First-principles data

HISS predicts that a free-standing 2D crystal of monoclinic Cl2O2Pb2Sr in C2/m (1 layer) has a CBM effective mass of 0.49 m₀.

DFT-HSE06 gives Ti replacing Nb (Ti_Nb) in tetragonal Mo6NbV in P4/mmm (1 in 4) a DOS within ~0.4 eV of E_F of 0.436 states/eV per atom.

HISS gives a (100) slab of tetragonal calcium tungstate in I41/amd (11.0 Å film) a calculated minimum vertical band gap of 6.847 eV.

DFT-r2SCAN predicts that Sn4Si12C4Ge11P in Cm has a DOS within ~0.4 eV of E_F of 0.099 states/eV per atom.

DFT-PBEsol gives tetragonal Fe2Mn4NiPdPt2 in I4mm a net magnetization of 1.91 μB/atom.

DFT-HSE06 predicts that a (110) slab of tetragonal Hf3MoRu2 in P4/mmm (9.1 Å film) has a DOS within ~0.2 eV of E_F of 0.698 states/eV per atom.

DFT-PBEsol gives B replacing C (B_C) (site 1 of 4) in tetragonal ordered Hf0.875Ti0.125C in P4/mmm (1 in 16) a DOS within ~0.4 eV of E_F of 0.172 states/eV per atom.

DFT-PBEsol predicts that a neutral B interstitial in MnPd14Ag in P4/mmm (32-atom cell) (remark: doubtful) has a net μ_spin per cell of 10.65 μ_B.